Simulation summary

According to rev-vdW-DF2//r2SCAN+rVV10, the reaction C3H7* → H* + C3H6(g) (β-hydride elimination; the group's β H atom goes to a surface Ge atom that is two bonds from its site) at the two atoms of one dimer (Ge-C3H7 and Ge-H) on otherwise clean Ge(001)-(2×1) surface (2.56 nm² cell) (remark: not checked against measurements) has a reaction energy with products at infinite separation of 1.68 eV, an energy of reaction to the adsorbed products (desorption not included) of 1.04 eV and a desorption energy of the volatile product of 0.63 eV.
At the r2SCAN+rVV10//rev-vdW-DF2 level, the elementary step HCOOH* → HCO* + OH* over Ru(10-15) in the presence of 5.9 preadsorbed C<sub>2</sub>H<sub>5</sub> species per nm² (1.35 nm² cell) (remark: not checked against measurements; the layer rearranges into a higher form than its reference, and a lower one may exist; the layer rearranges into a lower form than its reference; the layer has a lower arrangement that the search missed; the search may have missed a lower arrangement of the layer) shows a reaction energy relative to isolated adsorbed species, without coadsorbate interactions of -0.82 eV.
At the LAK with a full core hole on r2SCAN geometries level, an O atom (of a hydroxyl; neighbours Ga at 1.87 Å (which has 4 O), Zn at 2.10 Å (5 O); H at 0.985 Å; 0.98 Å from the defect) at interstitial H (charge +1; as a hydroxyl; nearest metals Ga at 2.4 Å, Ga at 2.8 Å, Ga at 2.8 Å, Zn at 2.8 Å and Ga at 2.9 Å) in amorphous oxide with a metal composition of In:Ga:Zn = 1:2:1 (remark: such values missed their lab check; a learned potential made the glass; includes a lasting rearrangement of the glass) shows an O K-edge XAS onset shift vs. the same atom in the defect-free structure of 2.02 eV and an O K-edge XANES centroid shift (same atom, with defect minus without) of 0.65 eV.
At the rev-vdW-DF2 level, H<sub>2</sub> on NH/Rh(111) at a precoverage of 7.9 NH/nm² (1.01 nm² cell) shows an internal H-H bond length of the adsorbate of 0.76 angstrom.
At the r2SCAN-D4/SMD//B3LYP-D4 level, Si-O cleavage by aqueous HF/HCl in a Si(OSiH<sub>3</sub>)(OH)F-OSiH<sub>3</sub> cluster representing SiO<sub>2</sub> (3 further explicit waters, etchant at 1 mol/L, its parts already together, associative path) (remark: this method missed its lab check; the change with temperature is unreliable) shows a log10 k (Eyring, per bond, k in s⁻¹, 80 °C, 1 M preassociated etchant) of 4.1.
At the r2SCAN+rVV10 level, non-polar orthorhombic (Pbcn) Hf0.5Zr0.5O2 with S on 1.56% of the anion sites (stress-free, one quasi-random Hf16Zr16O63S cell) shows an ECN(Hf) of 5.8, an average bond length of Hf of 2.082 angstrom, an ECN(Zr) of 5.7, an average bond length of Zr of 2.102 angstrom, an ECN(O) of 2.9 and an average bond length of O of 2.090 angstrom.
At the HSE06-D3(BJ)//r2SCAN+rVV10 level, the reaction N-H* + SiBr4 → N-SiBr3* + HBr (first ligand exchange) on β-Si<sub>3</sub>N<sub>4</sub>(0001) functionalized with 6.0 NH<sub>2</sub> and 6.0 NH per square nanometer (1.50 nm² cell) (remark: not checked against measurements) shows a reactant E<sub>ad</sub> (negative for exothermic adsorption) of -0.58 eV, a reaction energy with reactants and products at infinite separation of -0.58 eV and a reaction energy from isolated reactants to adsorbed products (before desorption) of -0.57 eV.
At the harmonic transition-state theory on RPBE//rev-vdW-DF2 level, the reaction Hf(cyclo[C(CH2)CHCHCHCH])(CH3O)(MeCp)(CH3)* → Hf(CH3O)(MeCp)(CH3)* + cyclo[C(CH2)CHCHCHCH]* on Si-terminated HfSi(210) (axes b < c < a) (remark: an adsorbate's ring lies on the surface, and has nearly left its metal) shows a log10 of the rate constant of the forward reaction in s⁻¹ at 200 °C of 6.4, a log10 of the rate constant of the forward reaction in s⁻¹ at 300 °C of 7.4 and a log10 of the rate constant of the forward reaction in s⁻¹ at 400 °C of 8.2.
According to DFT-HSE06, substitutional scandium on the zinc site (ScZn) in zinc-blende ZnSe (in its lowest form at each charge) (remark: not checked against measurements) has a hydrostatic strain-induced shift in formation energy for charge state q = +1 at ΔV/V = -1.5%, with E<sub>F</sub> at the valence band maximum of 84 meV, a hydrostatic strain-induced shift in formation energy for charge state q = +1 at ΔV/V = +1.5%, with E<sub>F</sub> at the valence band maximum of -81 meV, a ΔE<sub>form</sub> (-2% biaxial strain, (001) plane, q = +1, E<sub>F</sub> at VBM) of 146 meV, a ΔE<sub>form</sub> (+2% biaxial strain, (001) plane, q = +1, E<sub>F</sub> at VBM) of -2 meV, a formation energy relative to the unstrained crystal at -1% strain under [110] uniaxial stress, charge +1, Fermi energy at the valence band edge of 67 meV and a formation energy relative to the unstrained crystal at +1% strain under [110] uniaxial stress, charge +1, Fermi energy at the valence band edge of 1 meV.
According to r2SCAN+rVV10, the reaction Y-O + HCl → Y-Cl + H-O of one molecule with one Y-O bond in vitreous Y<sub>2</sub>O<sub>3</sub> (at one 2.22 Å bond picked as typical, with the attacked Y bonded to 6 O, and the leaving O to 4 Y at angles of 104°, 106° and 135° to the bond) (remark: a learned potential made the glass) has a calculated E<sub>g</sub> (Γ point, unreacted cell without the molecule) of 4.17 eV.
At the ωB97M-V//ωB97X-D3(BJ) level, gas-phase dissociative electron capture by [NbCl<sub>5</sub>(py)] producing [NbCl<sub>5</sub>]⁻ and neutral pyridine (py: pyridine) (remark: not checked against measurements) shows a 0 K thermochemical threshold energy of -2.27 eV.
At the r2SCAN+rVV10 level, a fluorine interstitial (F<sub>i</sub>) in ZnMgSe<sub>2</sub> [P-4m2, tetragonal] (an ordered alloy) (remark: a lower state may be missing) shows an unpaired-spin count for q = +1 of 0.0, an unpaired-spin count for q = 0 of 1 and an unpaired-spin count for q = -1 of 0.0.
According to r2SCAN+rVV10//rev-vdW-DF2, the reaction Cu(CF3C(O)CC(CF3)O)(vtms)* → Cu(vtms)* + CF3C(O)CC(CF3)O* on Al/Cu-terminated θ-CuAl2(101) (vtms: vinyltrimethylsilane, SiC5H12) (remark: the same calculation in rev-vdW-DF2 missed its lab check; a bond is so stretched that an adsorbate may be little more than its pieces; the saddle has no imaginary mode on a rigid slab; the top lies below the separated reactants or products) has a reaction barrier measured from the adsorbed reactant of -0.01 eV.
At the RPBE level, a single Ti adatom at a square-microfacet (A-type) step on the Re(0001) surface (remark: the same calculation in r2SCAN+rVV10 missed its lab check on barriers) shows an E<sub>a</sub> for hopping on the upper terrace of 0.120 eV, an energy barrier for hops parallel to the step, at its lower edge of 0.336 eV, a step-descent barrier by hopping, from the upper step edge of 0.624 eV, a Schwoebel barrier for hopping over the step edge (descent saddle less terrace saddle) of 0.688 eV, a step-descent barrier by exchange, from the upper step edge of 0.802 eV and an Ehrlich-Schwoebel (ES) barrier, exchange mechanism, as descent saddle minus terrace saddle of 0.866 eV.
At the DFT-r2SCAN level, the complex formed by substitutional silicon on the gallium site and the nitrogen self-interstitial (Si<sub>Ga</sub>–N<sub>i</sub>) in alpha-gallium mononitride (charge +1, Cs symmetry, local vibrational mode: the 10th highest of 11, in a phonon gap) shows a fractional contribution of the defect's nitrogen atom to the kinetic energy of the mode of 0.04 and an inclination to the c axis of the motion of the silicon atom in the defect of 87 °.
At the PBEsol on rescaled r2SCAN geometries level, a sulfur interstitial (S<sub>i</sub>) in Ni<sub>2</sub>Si (dinickel silicide) [Pnma, orthorhombic] (most stable site, S taken from S2 gas) (remark: not checked against measurements; the small cell strains the interstitial, raising its energy) shows a solution energy without ZPE correction of 3.39 eV and an E<sub>sol</sub> incl. r2SCAN ZPE of 3.43 eV.